stillwellite-type BaBPO$_5$, holes in the valence band by HSE06+SOC => Seebeck coefficient α for a doping density of 1e+18/cm³ at 600 K 695 μV K⁻¹, Seebeck coefficient α for a doping density of 1e+19/cm³ at 600 K 497 μV K⁻¹, Seebeck coefficient α for a doping density of 1e+20/cm³ at 600 K 300 μV K⁻¹, Seebeck coefficient α for a doping density of 1e+21/cm³ at 600 K 108 μV K⁻¹
Na3SbO4 (P2/c), holes by r2SCAN+SOC (remark: The holes are so heavy that they may hop rather than move in bands, which the calculation assumes) => Seebeck coefficient α for a doping density of 1e+18/cm³ at 600 K 851 μV K⁻¹, Seebeck coefficient α for a doping density of 1e+19/cm³ at 600 K 653 μV K⁻¹, Seebeck coefficient α for a doping density of 1e+20/cm³ at 600 K 454 μV K⁻¹, Seebeck coefficient α for a doping density of 1e+21/cm³ at 600 K 254 μV K⁻¹
BaCaZnSb2 (Cmc21), holes by r2SCAN+SOC (remark: The undoped crystal's own electrons and holes change the coefficient by 10 μV/K or more up to 10¹⁸ per cm³ at 300 K, up to 10¹⁹ at 600 K and up to 10¹⁹ at 900 K, and the second set's often at heavier doping and lower temperature too. Those values, of which some even have their sign reversed, hang on the gap, and on giving electrons and holes the same relaxation time. r2SCAN usually makes a gap too narrow. HSE06 gives these bands a gap of 0.36 eV) => Seebeck coefficient α for a doping density of 1e+18/cm³ at 600 K 24 μV K⁻¹, Seebeck coefficient α for a doping density of 1e+19/cm³ at 600 K 239 μV K⁻¹, Seebeck coefficient α for a doping density of 1e+20/cm³ at 600 K 139 μV K⁻¹, Seebeck coefficient α for a doping density of 1e+21/cm³ at 600 K 40 μV K⁻¹
monoclinic Sr$_2$CaMgSe$_4$ (P2/m), holes in the valence band by r2SCAN+SOC => Seebeck coefficient α for a doping density of 1e+18/cm³ at 600 K 585 μV K⁻¹, Seebeck coefficient α for a doping density of 1e+19/cm³ at 600 K 388 μV K⁻¹, Seebeck coefficient α for a doping density of 1e+20/cm³ at 600 K 205 μV K⁻¹, Seebeck coefficient α for a doping density of 1e+21/cm³ at 600 K 74 μV K⁻¹